ωB97M-V/SMD//B3LYP-D4 run on first transition state in the aqueous cleavage of the Zn-O bond of Zn(OH)(H2O)2-OIn(OH)2(H2O) (a cluster model of an oxide of In, Ga, Zn or Sn, such as IGZO or ITO) by H2O2 (keeping its O-O bond), 3 further explicit waters, etchant at 1 mol/L, a path on which the metal first binds the new group; at this point: Zn-O forms finished: Zn-O Wiberg bond order (bond to the leaving group) = 0.13, intrinsic atomic orbital charge on the central Zn = 1.56 e, intrinsic atomic orbital charge on the leaving O = -1.00 e, Zn-O Wiberg bond order (forming bond) = 0.04
ωB97M-V/SMD//B3LYP-D4 run on the first transition state in the aqueous cleavage of the Zn-O bond of Zn(OH)(H2O)2-OSn(OH)3 (a cluster model of an oxide of In, Ga, Zn or Sn, such as IGZO or ITO) by F⁻, 3 further explicit waters, etchant at 1 mol/L, a path on which the metal first binds the new group; at this point: Zn-F forms finished: Zn-O Wiberg bond order (bond to the leaving group) = 0.17